Computed values

## As1 Mn1 S4 (C2/m)
r2SCAN+rVV10 results
remark: metallic, and in good metals electrons carry most of the heat
bulk over shear modulus: 1.54
longitudinal sound speed: 4.54 km/s
transverse sound speed: 2.68 km/s
mean sound speed: 2.97 km/s
Debye temperature: 330 K
minimum lattice thermal conductivity: 0.77 W/(m K)

## Ag1 Au1 Hf1 Ti1 (P4mm)
DFT-r2SCAN results
electrons per atom (filled shells, Hf 5d): 3.2
band centre from the Fermi level (filled shells, Hf 5d): -2.10 eV
electrons per atom (filled shells, Ti 3d): 2.9
band centre from the Fermi level (filled shells, Ti 3d): -1.25 eV
electrons per atom (filled shells, Ag 4d): 9.7
band centre from the Fermi level (filled shells, Ag 4d): -5.28 eV

## Co3 Ir1 (Pmmm)
DFT-r2SCAN results
formation energy: 0.04 eV/atom

## H1 I2 Pr1 (R3m)
r2SCAN+rVV10 results
hole mass (in the ab plane): 1.2 m_e
hole mass (along c): 0.98 m_e

## Hf1 N1 Ta2 (P4/nmm)
DFT-r2SCAN results
states at the Fermi level per eV per atom of its element (Hf 5d): 0.48
states at the Fermi level per eV per atom of its element (Ta 5d): 0.75
states at the Fermi level per eV per atom of its element (N 2p): 0.073

## C1 La1 Mn2 Si2 Y1 (Cm)
DFT-r2SCAN results
elastic constant (C11): 184 GPa
elastic constant (C12): 44.4 GPa
elastic constant (C13): 33.9 GPa
elastic constant (C22): 184 GPa
elastic constant (C23): 74.5 GPa
elastic constant (C33): 151 GPa

## Ag4 Zn3 (P6/mmm)
DFT-r2SCAN results
permittivity at 633 nm (ε1): -15
permittivity at 633 nm (ε2): 22

## Mg2Pd2In (R-3m)
DFT-r2SCAN results
mean Bader basin volume (Mg): 6.2 Å³
mean Bader basin volume (Pd): 26.2 Å³
mean Bader basin volume (In): 21.8 Å³

## Cu2 Yb1 (Imma)
DFT-r2SCAN results
interband ε2 (3 eV): 8.5
interband ε2 (5 eV): 4.2

## Ca2 Ir1 O6 Sc1 (P2_1/c)
DFT-r2SCAN results
volume: 11.9 Å³/atom

## Au4 Pd3 Sr2 (Fmmm)
DFT-r2SCAN results
unscreened plasma energy of free electrons: 3.92 eV
least unscreened plasma energy over polarisations: 3.37 eV
lowest plasmon: 22.34 eV
plasmonic quality −ε1/ε2 at 633 nm: 0.12
sunlight absorbed by an opaque piece: 44 %
daylight through a 10 nm film: 26 %

## C3 Mg1 Zr4 (R-3m)
DFT-r2SCAN results
permittivity at 633 nm (ε1): 5.8
permittivity at 633 nm (ε2): 17